DFT results

Calculations on ordered V<sub>3</sub>Sn<sub>0.5</sub>Ge<sub>0.5</sub> [#200] with r2SCAN yield a nearest neighbours (V–V) of 2.31 Å, a nearest neighbours (V–Ge) of 2.68 Å and a nearest neighbours (V–Sn) of 2.73 Å.
Calculations on HfNb<sub>2</sub>C<sub>3</sub> [#71] with r2SCAN yield a plasma frequency of 6.08 eV, a rms Fermi velocity of 7.61 ×10⁵ m/s, a resistivity times mean free path of 10.4 ×10⁻¹⁶ Ω m², a lowest plasma frequency of 5.34 eV, a highest plasma frequency of 6.64 eV and a resistivity times mean free path along best axis of 8.82 ×10⁻¹⁶ Ω m².
With r2SCAN, we obtain for Y2Ag3In [Fmmm] a reflectance (450 nm) of 42 %, a reflectance (550 nm) of 56 %, a reflectance (633 nm) of 62 % and a reflectance (650 nm) of 62 %.
With r2SCAN, we obtain for Na<sub>3</sub>Li<sub>2</sub>Co<sub>3</sub>N<sub>3</sub> [#189] a volume of 14.3 Å³/atom.
With r2SCAN, we obtain for K<sub>3</sub>Ca<sub>2</sub>TaO<sub>6</sub> [#12] a quadrupole coupling size (Ta) of 635 MHz and a highest NQR line (Ta) of 136 MHz.
With r2SCAN, we obtain for SrRu<sub>2</sub>As<sub>2</sub> [#139] a states at the Fermi level per eV per atom of its element (Sr 4d) of 0.12, a states at the Fermi level per eV per atom of its element (Ru 4d) of 0.46, a states at the Fermi level per eV per atom of its element (As 4s) of 0.036 and a states at the Fermi level per eV per atom of its element (As 4p) of 0.20.
Calculations on Rb2Mo3O9(SeO3) [P63] with r2SCAN yield a bulk over shear modulus of 2.33, a longitudinal sound speed of 4.03 km/s, a transverse sound speed of 2.11 km/s, a mean sound speed of 2.36 km/s, a Debye temperature of 281 K and a minimum lattice thermal conductivity of 0.74 W/(m K).
Calculations on Na<sub>3</sub>WO<sub>4</sub>F [#62] with r2SCAN yield a volume of 14.8 Å³/atom.